Calculated properties

thermal ALD of TiSi2 on Si-terminated C49-TiSi2(021) (axes a < c < b) from TiCpCl3, then SiHCl3, then H2, doses: 10 Pa for 2 s then 100 Pa for 10 s then 100 Pa for 10 s, with 5 s purges / a mean-field microkinetic model on r2SCAN+rVV10//rev-vdW-DF2 (worse than guessing on published processes) (remark: this model missed its lab check; the model has no sink for the precursor's carbon, so any that stays limits growth; some by-products' volatility is assumed; saturation is unsure, as dense layers rebuild the surface; no growth of TiSi2, with solid SiC favoured; that may be false, as this functional puts deposition too far uphill) / net Si atom uptake per ALD cycle at 400 °C -0.23 atoms/nm² / net Ti atom uptake per ALD cycle at 400 °C -0.12 atoms/nm²